Within r2SCAN, Sn-119 Moessbauer spectrometry of Ba2AgSn in Fm-3m is found to have a Sn IS vs. CaSnO3 or SnO2 of 2.11 mm/s and a quadrupolar splitting for Sn of 0.00 mm/s. Sn-119 Moessbauer spectrometry of Hf5Sn3Ge in P63/mcm was studied in r2SCAN, where its Sn IS vs. CaSnO3 or SnO2 equals 1.62 mm/s, its quadrupolar splitting for Sn equals 0.77 mm/s, its zz component of the Sn electric-field-gradient tensor in its principal axis system equals -8.31 ×10²¹ V/m² and its asymmetry parameter η of the Sn EFG tensor equals 0.89. Sn-119 Moessbauer spectrometry of SnTeS4 in P2/m was studied in r²SCAN+rVV10, where its Sn IS vs. CaSnO3 or SnO2 equals 1.11 mm/s, its quadrupolar splitting for Sn equals -0.10 mm/s, its zz component of the Sn electric-field-gradient tensor in its principal axis system equals 1.22 ×10²¹ V/m² and its asymmetry parameter η of the Sn EFG tensor equals 0.39. Within r2SCAN, Sn-119 Moessbauer spectrometry of Ag4Au5Sn in P4/mmm is found to have a Sn IS vs. CaSnO3 or SnO2 of 2.57 mm/s, a quadrupolar splitting for Sn of 0.53 mm/s, a zz component of the Sn electric-field-gradient tensor in its principal axis system of -6.41 ×10²¹ V/m² and an asymmetry parameter η of the Sn EFG tensor of 0.00. Within r2SCAN, Sn-119 Moessbauer spectrometry of MoZnSn4 in I4/mcm is found to have a Sn IS vs. CaSnO3 or SnO2 of 2.13 mm/s, a quadrupolar splitting for Sn of 1.65 mm/s, a zz component of the Sn electric-field-gradient tensor in its principal axis system of -18.1 ×10²¹ V/m² and an asymmetry parameter η of the Sn EFG tensor of 0.80. The 119Sn Mössbauer spectrum of In2Sn2Bi3 in Cmmm was studied in r²SCAN+rVV10, where its Sn IS vs. CaSnO3 or SnO2 equals 2.70 mm/s, its quadrupolar splitting for Sn equals 0.26 mm/s, its zz component of the Sn electric-field-gradient tensor in its principal axis system equals -3.14 ×10²¹ V/m² and its asymmetry parameter η of the Sn EFG tensor equals 0.29. Within r2SCAN, Sn-119 Moessbauer spectrometry of Ti4SnSb in I4mm is found to have a Sn IS vs. CaSnO3 or SnO2 of 1.69 mm/s and an asymmetry parameter η of the Sn EFG tensor of 0.23. Within r2SCAN, Sn-119 Moessbauer spectrometry of La3Ru2Sn2 in Immm is found to have a Sn IS vs. CaSnO3 or SnO2 of 1.84 mm/s, a quadrupolar splitting for Sn of 0.51 mm/s, a zz component of the Sn electric-field-gradient tensor in its principal axis system of -5.79 ×10²¹ V/m² and an asymmetry parameter η of the Sn EFG tensor of 0.64. Within r2SCAN, Sn-119 Moessbauer spectrometry of Mg14GaSn in Amm2 is found to have a Sn IS vs. CaSnO3 or SnO2 of 2.27 mm/s. Within r²SCAN+rVV10, the 119Sn Mössbauer spectrum of SnV2Cl6 in C2/m is found to have a Sn IS vs. CaSnO3 or SnO2 of 4.37 mm/s, a quadrupolar splitting for Sn of -0.49 mm/s, a zz component of the Sn electric-field-gradient tensor in its principal axis system of 5.34 ×10²¹ V/m² and an asymmetry parameter η of the Sn EFG tensor of 0.81. Sn-119 Moessbauer spectrometry of Ti6SnBi2 in P-62m was studied in r2SCAN, where its Sn IS vs. CaSnO3 or SnO2 equals 1.72 mm/s, its quadrupolar splitting for Sn equals 0.77 mm/s, its zz component of the Sn electric-field-gradient tensor in its principal axis system equals -9.31 ×10²¹ V/m² and its asymmetry parameter η of the Sn EFG tensor equals 0.00. Sn-119 Moessbauer spectrometry of PdSnTe3 in C2/m was studied in r²SCAN+rVV10, where its Sn IS vs. CaSnO3 or SnO2 equals 1.95 mm/s, its quadrupolar splitting for Sn equals 0.07 mm/s, its zz component of the Sn electric-field-gradient tensor in its principal axis system equals -0.87 ×10²¹ V/m² and its asymmetry parameter η of the Sn EFG tensor equals 0.09.